DFT results

r2SCAN+rVV10 gives cubic ScNiBi(110)/tetragonal CuGaS₂(110) a work of separation of 1.30 J/m², a shortest distance across of 2.23 Å and an interface dipole of -1.11 eV.

r2SCAN+rVV10 predicts that face-centered cubic Pt(100)/post-perovskite CaPtO₃(011) has a shortest distance across of 2.04 Å and an interface dipole of 0.308 eV.

r2SCAN with HSE06 band edges predicts that the PdCoO₂/Si(111) metal-semiconductor junction (remark: this method failed a lab check: a barrier's change between two contacts on one III–V crystal; this method failed a lab check: a barrier's change between two nitrides or other such compounds on Si or Ge) has an electron barrier of -0.0530 eV and a hole barrier of 1.17 eV.

r2SCAN+rVV10 predicts that orthorhombic BaAu₂P₄(001)/layered perovskite Ca₃Ti₂O₇(100) has a shortest distance across of 1.63 Å.

r2SCAN+rVV10 predicts that body-centered cubic Ta(110)/orthorhombic GeS(100) (remark: this method failed a lab check: work of separation) has a work of separation of 3.23 J/m².

r2SCAN+rVV10 with HSE06 band edges predicts that Ir(001) on TiO2(001) (anatase structure) has an electron barrier of 0.708 eV.

r2SCAN+rVV10 with HSE06 band edges gives orthorhombic BaB₂Se₆(001) with a tetragonal TlInSe₂(211) overlayer a valence offset (film less substrate) of 1.40 eV and a conduction offset (film less substrate) of -0.240 eV.

r2SCAN+rVV10 gives body-centered cubic Ta(110)/PuBr3-type DyCl₃(010) a shortest distance across of 2.53 Å and an interface dipole of 1.10 eV.

DFT (r2SCAN) gives YMgSn₂ (space group I4̄2m, tetragonal) a density of 5.82 g/cm³, an energy above competing phases of -7 meV/atom, a cohesive energy of 3.65 eV/atom and a states at Fermi level of 0.19 per eV per atom.

DFT (r2SCAN) predicts that the Al/ZnSe(001) metal-semiconductor junction has an interface energy of 0.446 J/m².

r2SCAN+rVV10 with HSE06 band edges predicts that the 2D heterostructure GeSe/HfNBr has an electron barrier from the lower sheet into the upper of 0.884 eV.

DFT (r2SCAN) predicts that a (102) slab of Cd₄OS₃ (space group I4̄2m, tetragonal) has an ionization potential of 6.17 eV.

r2SCAN+rVV10 predicts that Bi4Se3S3 (space group R3m) has a net magnetic moment of 0.00 μB per atom.

r2SCAN+rVV10 with HSE06 band edges gives Nb(110) on a SrF₂(110) (fluorite type) substrate an electron barrier of 2.71 eV.

r2SCAN+rVV10 predicts that the 2D heterostructure BN/PtO₂ has a binding energy of 18.5 meV/Å², a spacing of 2.99 Å and an interface dipole of -0.164 eV.

r2SCAN+rVV10 gives Cmcm Pd3Te2(010) on I4/mmm Sr3Ti2O7(001) a shortest distance across of 2.27 Å and an interface dipole of 2.31 eV.

r2SCAN+rVV10 predicts that rhombohedral Ti₅Al₂C₃(0001)/hexagonal WC(101̄1) has a work of separation of 4.77 J/m², a shortest distance across of 2.34 Å and a contact potential of 0.583 eV.

r2SCAN+rVV10 predicts that R-3m Bi2GeTe4(0001) on F-43m CdS(111)A has a work of separation of 0.371 J/m², a shortest distance across of 3.18 Å and an interface dipole of -0.434 eV.

r2SCAN+rVV10 gives rhombohedral RbErO₂(0001)/cubic Ge(111) a work of separation of 0.497 J/m², a shortest distance across of 3.72 Å and an interface dipole of -3.83 eV.

r2SCAN+rVV10 predicts that glaserite-type K₁.₅Na₀.₅SeO₄ (space group P3̄m1, trigonal) has a net magnetic moment of 0.00 μB per atom.

r2SCAN+rVV10 with HSE06 band edges gives cubic K₂Se(111) with a rhombohedral Bi₂Se₃(0001) overlayer a valence offset (film less substrate) of -0.894 eV and a conduction offset (film less substrate) of -3.63 eV.

r2SCAN+rVV10 with HSE06 band edges predicts that P6/mmm TaB2(10-12) on F-43m ZnTe(100), fit 2 (remark: this method failed a lab check: a barrier's change between two metals on one substrate) has an electron barrier of 0.700 eV and a hole barrier of 1.33 eV.

r2SCAN+rVV10 predicts that tetragonal ZnSiAs₂(101)/cubic BaSnO₃(100) has a work of separation of 0.926 J/m², a shortest distance across of 1.98 Å and an interface dipole of 0.557 eV.

r2SCAN+rVV10 predicts that monolayer HfS2 on Ca2N (remark: the sheet didn't stay whole) has a unrelaxed work of separation of 2.18 J/m², a spacing of 2.24 Å, a work function of the contact of 3.59 eV and a change of vacuum level on adding the sheet of 1.36 eV.

r2SCAN+rVV10 with HSE06 band edges gives the rhombohedral Bi₃Se₄(0001)/zinc-blende BN(110) interface (remark: this method failed a lab check: a barrier's change between two metals on one substrate) an electron barrier of 2.30 eV and a hole barrier of 3.50 eV.

r2SCAN+rVV10 gives orthorhombic SiS₂(010)/cubic BaSnO₃(110) a work of separation of 0.296 J/m², a shortest distance across of 2.79 Å and an interface dipole of -0.375 eV.

r2SCAN+rVV10 with HSE06 band edges predicts that tetragonal Sr₄As₂O(001) with a trigonal Hf₂N₂S(011̄1) overlayer has a valence offset (film less substrate) of -0.813 eV and a conduction offset (film less substrate) of -0.811 eV.

r2SCAN+rVV10 gives tetragonal Zr₂Si(101)/B32 LiGa(100) a work of separation of 2.31 J/m², a shortest distance across of 2.47 Å and a contact potential of -0.453 eV.

r2SCAN+rVV10 gives trigonal BaMg₂Sb₂(0001)/cubic SrF₂(111) a work of separation of 0.639 J/m², a shortest distance across of 1.98 Å and an interface dipole of 0.558 eV.

r2SCAN+rVV10 predicts that monoclinic Y₂SiO₅(101̄)/γ-Ca₂GeO₄(101) has a work of separation of 1.64 J/m², a shortest distance across of 2.15 Å and an interface dipole of 3.10 eV.

r2SCAN+rVV10 gives cubic Sc₂O₃(110)/t-HfO₂(100) a work of separation of 3.11 J/m², a shortest distance across of 2.03 Å and an interface dipole of -0.610 eV.

r2SCAN+rVV10 predicts that CsCl-type VTc(110)/body-centered cubic W(110) has a work of separation of 5.99 J/m², a shortest distance across of 2.50 Å and a contact potential of -0.199 eV.